{"formula": "FeCaSrBaO6", "sg": "F-43m", "xc": "r²SCAN+U", "remark": "has imaginary modes; may be too low, without LO-TO splitting", "high-frequency edge of the phonon DOS [cm⁻¹]": 709}
{"formula": "strontium fluorotitanate", "sg": "R-3", "xc": "r2SCAN", "wavenumber of the most intense infrared band [cm⁻¹]": 537, "integrated molar absorption coefficient of the strongest IR band [km/mol]": 1740, "summed IR intensity ΣI_IR [km/mol]": 3276, "ω_LO,max [cm⁻¹]": 690}